Calculated properties

| Compound | Case | Method | E⊥(Ru) at t = 13.82 fs [eV] | E⊥(Ru) at t = 25.67 fs [eV] | E⊥(Ru) at t = 41.13 fs [eV] | E⊥(Ru) at t = 58.47 fs [eV] | E⊥(Ru) at t = 76.47 fs [eV] | E⊥(Ru) at t = 97.47 fs [eV] |
|---|---|---|---|---|---|---|---|---|
| Ru(0001), with a quarter layer of O in hcp hollows (2×2) | recoil ejection of Ru from the surface, out-of-plane outward kick to Ru, recoil energy 9.66 eV, surface bonds 10 Ru-Ru and 1 Ru-O, 1.14 Å below the highest atom, 1.01 nm² cell, T 0 K, one MD run | r2SCAN molecular dynamics | 8.09 | 6.80 | 5.58 | 4.14 | 2.99 | 2.04 |